First-principles data

crystal & space group & case & functional & remark & result \\
\hline
rhombohedral LaAlO3 & R-3c & Na substituting for La, 1 in 8 & PBEsol & - & lattice parameter a 5.336 Å; unit-cell parameter c 13.04 Å; average nearest-neighbor distance at the 12-coordinate dopant site 2.726 Å; per-atom volume change ΔV/V0 -0.737 % \\
monoclinic Au₃Ag₂Zn₂ (001) surface & C2/m & 6.3 Å thick layer & HISS & doubtful & workfunction 4.72 eV \\
orthorhombic SnSi₄C₂Ge₃ (100) surface & Imm2 & 7.0 Å thick layer & HSE06 & - & computed Eg (direct) 0.937 eV \\
monoclinic Pb₅S₂Te₃ & C2/m & Bi_Te defect (site 1 of 2), 1 out of 9 & vdW-DF2 & doubtful: it includes the strain energy of another functional's geometry & ΔE_sub 1.69 eV \\